Calculated properties

At the G0W0 with the Wannier-Mott model (from r2SCAN) level, Ba2ZnTeO6 [Fm-3m] shows an energy of the lowest direct exciton by G0W0 and the Bethe-Salpeter equation of 3.07 eV.
According to G0W0 with the Wannier-Mott model (from r2SCAN), W2PSe4Cl3 [No. 146] has an energy of the lowest direct exciton by G0W0 and the Bethe-Salpeter equation of 1.95 eV.
At the G0W0 with the Bethe-Salpeter equation (from r2SCAN) level, GaBF4 [No. 60] shows an energy of the lowest direct exciton by G0W0 and the Bethe-Salpeter equation of 7.37 eV and a computed binding energy of the exciton that the optical gap counts of 1.35 eV.
According to G0W0 with the Wannier-Mott model (from r2SCAN), LiAl7Si2N10 [No. 4] has an energy of the lowest direct exciton by G0W0 and the Bethe-Salpeter equation of 6.13 eV.
At the G0W0 with the Bethe-Salpeter equation (from r2SCAN) level, TlPb2Nb3O10 [Pmc21] shows an energy of the lowest direct exciton by G0W0 and the Bethe-Salpeter equation of 3.34 eV and a computed binding energy of the exciton that the optical gap counts of 0.43 eV.
According to G0W0 with the Bethe-Salpeter equation (from r2SCAN), CaPbClF3 [No. 129] has an energy of the lowest direct exciton by G0W0 and the Bethe-Salpeter equation of 5.81 eV and a computed binding energy of the exciton that the optical gap counts of 0.56 eV.